Simulation summary

An In atom (neighbours O at 2.06, 2.15, 2.17, 2.37 and 2.44 Å; H at 1.81 Å; nearest metal Zn at 3.13 Å; 1.81 Å from the defect) at an O vacancy holding two H (charge 0; as two H on metals; the missing O was bonded to 4 In; nearest metals In at 2.1 Å, In at 2.2 Å, In at 2.7 Å, In at 3.0 Å and In at 3.5 Å) in amorphous In-Zn-O with In:Zn = 2:1 was studied in HSE06 on r2SCAN geometries (remark: such values missed their lab check, which had only other elements; a learned potential made the glass; the structure isn't a minimum in HSE06), where its ¹¹⁵In quadrupolar coupling constant C_Q equals 396 MHz and its EFG asymmetry parameter η equals 0.81.
Within harmonic transition-state theory on r2SCAN+rVV10//rev-vdW-DF2, the H-elimination step cyclo[C(CH2CH3)CH2CH2CH2CH]* → cyclo[C(CH2CH3)CH2CH2CHCH]* + H* on an Co(0001) slab (remark: the same calculation in rev-vdW-DF2 missed its lab check on barriers) is found to have a log10(k1/s⁻¹), forward step, T = 200 °C of 8.8, a log10(k1/s⁻¹), forward step, T = 300 °C of 9.5, a log10(k1/s⁻¹), forward step, T = 400 °C of 10.1, a log10 of the site-normalized backward rate constant in s⁻¹ at unit coverages, 300 °C of 7.6 and a log10 of the reactive sticking coefficient at 300 °C of 0.0.
Within ωB97M-V//PBE0-D3(BJ), the gas-phase reaction Fe(CO)4(PMe3) → Fe(CO)3(PMe3) + CO (remark: this method missed its lab check; unsure, as CCSD(T) disagrees; a ground state's spin is unsure) is found to have a bond dissociation enthalpy at 298 K of 154.1 kJ/mol, a Gibbs free energy change of the reaction at 298 K and 1 bar of 95 kJ/mol, a Gibbs free energy change of the reaction at 500 K and 1 bar of 54 kJ/mol and a Gibbs free energy change of the reaction at 700 K and 1 bar of 14 kJ/mol.
Tricarbonyl(trimethylenemethane)ruthenium adsorbed on a full inhibitor layer of trimethoxy(propyl)silane (bound by Si(nPr)(OMe)3 + H* → SiC5H13O2* + CH4O; 1.8 per nm²), less one molecule per cell, on TiN(111), with a full layer of O in the places of the next N, and H on one O in three (1.62 nm² cell) was studied in r2SCAN+rVV10, where its shortest C–H distance between the molecule and the surface (C in the molecule, H in the surface) equals 2.22 Å, its elevation of the precursor's Ru above the highest non-hydrogen atom of the undisturbed layer equals 0.2 Å and its Bader net charge of the adsorbate equals 0.01 e.
Within HSE06 on r2SCAN+rVV10 geometries, Sc-substituted wurtzite GaN (58.3% cation-site substitution) (stress-free, one quasi-random Sc28Ga20N48 cell, lowest unconstrained path found for polarization reversal in 48 formula units) is found to have a calculated energy gap (at the transition state) of 2.58 eV.
gaseous Nb(OMe)2 (name: dimethoxoniobium) was studied in ωB97X-D3(BJ), where its charge on the Nb atom from Hirshfeld population analysis (HPA) equals 0.46 e, its net Hirshfeld charge per methoxo group equals -0.23 e, its unpaired spin population on niobium from Hirshfeld analysis equals 2.95 and its sum of Hirshfeld atomic spin populations within each methoxy group equals 0.02.
The reaction OH(surface) + 1/2 Br2(g) → Br(surface) + 1/2 O2(g) + 1/2 H2(g) on OH-covered m-HfO2(001) with 7.6 nm⁻² bridge-bonded OH, after one-for-one Br-for-OH exchange of 5.7 OH nm⁻² (1.05 nm² cell) was studied in RPBE//r2SCAN+rVV10 (remark: not checked against measurements), where its mean energy change of the reaction on going from zero to this coverage equals 2.01 eV.
Within hybrid DFT (HSE06), Sb_Sn defect in a free-standing 1T-SnSe2 monolayer (remark: such sites, shapes and spins missed their lab check) is found to have a N_↑ − N_↓ (q = -1) of 0.0 μ_B, a separation between the Sb atom and its closest neighbour, Se, for q = -1 of 2.84 Å and a Bader charge of Sb for the defect in charge state -1 of 1.12 e.